Calculated properties

| Formula | Symmetry | Functional | Average distance from the Pd site to its 9 nearest neighbors [Å] |
|---|---|---|---|
| Ce2 Ge1 Pd1 | P2_1/m | PBEsol | 2.958 |